Computed values

When a surface Ti atom (bonded to 5 N, and to F of the adsorbate; 0.1 Å below the adsorbate-free surface's top heavy atom) beside reacted hexafluoroacetylacetone (enol) (split into C5H2F5O2 (on Ti) and F (on Ti)) on bare TiN(100) surface (adsorbed at an areal density of 0.86/nm²) is calculated with r2SCAN+rVV10 (remark: other products may be lower), the minimum Ti–N bond length is 2.03 Å, the longest Ti–N bond length is 2.12 Å and the Ti–F(ads) bond length is 2.38 Å.